Computed values

| Formula | Case | Theory | Remark | Result |
|---|---|---|---|---|
| reaction Al(CH3)* → Al* + CH3* on Al/Sc-terminated Al3Sc(111) precovered with 13.8 Al per nm² | 1.16 nm² surface supercell | optB88-vdW//rev-vdW-DF2 | the same calculation in rev-vdW-DF2 missed its lab check on clean surfaces' barriers | activation barrier from the adsorbed reactant 0.87 eV; reverse activation barrier from the separately adsorbed products 0.48 eV; energy of the transition state less that on the clean surface, both relative to the gas -0.10 eV |
| the reaction BN(C(CH3)(NCH3))(CH3)* → Me-amd* + B* on Ru(10-11) | Me-amd: N,N'-dimethylacetamidinate | optB88-vdW//rev-vdW-DF2 | the same calculation in rev-vdW-DF2 missed its lab check | activation barrier from the adsorbed reactant 1.11 eV |
| the reaction MoCl2* → MoCl* + Cl* on Mo(111) | - | rev-vdW-DF2 | this method missed its lab check | activation barrier from the adsorbed reactant 0.23 eV |
| the reaction COOH* → CO* + OH* on Rh(111) | - | rev-vdW-DF2 | this method missed its lab check | activation barrier from the adsorbed reactant 0.52 eV |